First-principles data

Compound	Symmetry	Case	Functional	Remark	Energy of substitution [eV]
monoclinic La₅Ni₅Cu₂	C2/m	Y replacing La (11-fold site), 1 out of 15	r2SCAN+SOC	doubtful: it includes the strain energy of another functional's geometry	-0.20
stannite CZGS	I4̄2m	Re replacing Zn, 1 out of 5	r2SCAN	-	3.78
trigonal HfZr₃NbS₁₀	P3m1	Se replacing S (site 7 of 10), 1 out of 30	r2SCAN+D3(BJ)	-	0.51
L12 MnNi3	Pm-3m	Be substituting for Ni, 1 in 24	PBEsol	-	-0.38